Calculated properties

- Ru(CO)$_{3}$ on Ru(10$\bar{1}$5): rev-vdW-DF2 nearest-neighbour distance from adsorbate Ru to surface Ru 2.70 Å, shortest C–Ru bond length between adsorbate and surface 2.07 Å, shortest O–Ru bond length between adsorbate and surface 2.38 Å, longest intra-adsorbate Ru-C bond length 1.99 Å, longest intra-adsorbate C-O bond length 1.22 Å